Y4MgPd5 in P4/mmm by r2SCAN → Y 4d partial density of states at the Fermi level per eV per Y atom 0.59, Pd 4d partial density of states at the Fermi level per eV per Pd atom 0.14
Y8PtTe4S3 in R-3m by r2SCAN+rVV10 → Y 4d partial density of states at the Fermi level per eV per Y atom 0.61, Pt 5d partial density of states at the Fermi level per eV per Pt atom 0.061, Te 5s partial density of states at the Fermi level per eV per Te atom 0.006, Te 5p partial density of states at the Fermi level per eV per Te atom 0.079, S 3p partial density of states at the Fermi level per eV per S atom 0.038
Y4MgGe4 in Pnma by r2SCAN → Y 4d partial density of states at the Fermi level per eV per Y atom 0.77, Ge 4s partial density of states at the Fermi level per eV per Ge atom 0.013, Ge 4p partial density of states at the Fermi level per eV per Ge atom 0.19
Ag3Sc2SnSe6 in C2/m by r2SCAN → Ag 4d partial density of states at the Fermi level per eV per Ag atom 0.052, Sc 3d partial density of states at the Fermi level per eV per Sc atom 0.15, Sn 5s partial density of states at the Fermi level per eV per Sn atom 0.47, Sn 5p partial density of states at the Fermi level per eV per Sn atom 0.036, Se 4p partial density of states at the Fermi level per eV per Se atom 0.17
LaZn2Sb2 in P-3m1 by r2SCAN+rVV10 → La 5d partial density of states at the Fermi level per eV per La atom 0.73, La 4f partial density of states at the Fermi level per eV per La atom 0.10, Zn 3d partial density of states at the Fermi level per eV per Zn atom 0.007, Sb 5s partial density of states at the Fermi level per eV per Sb atom 0.019, Sb 5p partial density of states at the Fermi level per eV per Sb atom 0.17
Ba3LaAu2Ga6 in P6/mmm by r2SCAN → Ba 5d partial density of states at the Fermi level per eV per Ba atom 0.54, La 5d partial density of states at the Fermi level per eV per La atom 1.23, La 4f partial density of states at the Fermi level per eV per La atom 0.11, Au 5d partial density of states at the Fermi level per eV per Au atom 0.090, Ga 4s partial density of states at the Fermi level per eV per Ga atom 0.036, Ga 4p partial density of states at the Fermi level per eV per Ga atom 0.77
Mn2Pt5Al in Pbam by r2SCAN → Mn 3d partial density of states at the Fermi level per eV per Mn atom 0.19, Pt 5d partial density of states at the Fermi level per eV per Pt atom 0.29, Al 3p partial density of states at the Fermi level per eV per Al atom 0.22
Fe2Ni5Ga in Fmmm by r2SCAN → Fe 3d partial density of states at the Fermi level per eV per Fe atom 0.60, Ni 3d partial density of states at the Fermi level per eV per Ni atom 0.56, Ga 4s partial density of states at the Fermi level per eV per Ga atom 0.054, Ga 4p partial density of states at the Fermi level per eV per Ga atom 0.26